DFT results

OH-terminated α-cristobalite SiO2(101) with 4.9 single Si-OH groups per nm², band of the skeletal bend at CH bonded to two C and Hf (mixed with the bend of CH bonded to two C and Hf; skeletal bend at Hf bonded to six C and two O; the highest in wavenumber of 3 such; one mode per cell) at the reacting site after the step O-H* + Hf(MeCp)2Me(OMe) → O-Hf(MeCp)Me(OMe)* + MeCpH, lateral cell size 1.6 nm² by r2SCAN+rVV10 (remark: such values missed their lab check in r2SCAN+rVV10; the product may have lower forms) → wave number (harmonic) 872 cm-1